scheelite-type dysprosium niobate by r2SCAN (remark: elastically unstable) -> C16 53.3 GPa
MgHf2FeIr2Al2 (P-4m2) by r2SCAN -> formation enthalpy -0.68 eV atom⁻¹
monoclinic thallium actinium iodide (TlAcI4) (C2/m, #12) by r2SCAN+rVV10 -> avg. Bader vol. (Tl) 34.2 Å^3, avg. Bader vol. (Ac) 27.2 Å^3, avg. Bader vol. (I) 54.2 Å^3
Cs2MoSCl5 (I4mm) by r2SCAN+U+rVV10 -> in-plane (ab) electron effective mass 14 m₀, electron effective mass along the c axis 7.5 m₀
VCo5 (Cmmm) by r2SCAN -> C11 251 GPa, C12 155 GPa, C13 152 GPa, C22 281 GPa, C23 143 GPa, C33 249 GPa
monoclinic strontium lutetium chromium oxide (Sr2LuCrO6) (C2/m, #12) by r2SCAN+U -> average net Bader charge per Sr atom 1.62 e, average net Bader charge per Lu atom 2.15 e, average net Bader charge per Cr atom 2.24 e, average net Bader charge per O atom -1.27 e
orthorhombic SrLu2O4 (strontium lutetium oxide) (Cmcm, #63) by r2SCAN -> effective electron mass in the a direction 0.41 m₀, conduction-band effective mass along b 0.68 m₀, electron effective mass along the c axis 1.3 m₀
orthorhombic intermetallic Ca7Sn6 (Pnma, #62), 119Sn Mössbauer spectrum by r2SCAN -> site-averaged isomer shift δ_IS (CaSnO3 or SnO2 reference) 1.98 mm/s
hexagonal scandium cobalt boride (ScCo3B2) (P6/mmm, #191) by r2SCAN -> formation enthalpy -0.46 eV atom⁻¹
monoclinic CaTiVP3O12 (Cc, #9) by r2SCAN+U -> electric field gradient V_zz at Ca -5.15 ×10²¹ V/m², Ca-site field-gradient asymmetry parameter 0.04, Ca NQCC (absolute value) 5.08 MHz, frequency of the uppermost Ca NQR line 1.09 MHz, electric field gradient V_zz at Ti -0.27 ×10²¹ V/m², Ti-site field-gradient asymmetry parameter 0.33
rhombohedral intermetallic Sc4Ag3Al (R-3m, #166) by r2SCAN -> reflectance at 450 nm 45 %, reflectance at 550 nm 44 %, reflectance at 633 nm 46 %, reflectance at 650 nm 47 %
Zr10In3Bi3 (P-62m) by r2SCAN -> reflectance at 450 nm 42 %, reflectance at 550 nm 55 %, reflectance at 633 nm 53 %, reflectance at 650 nm 53 %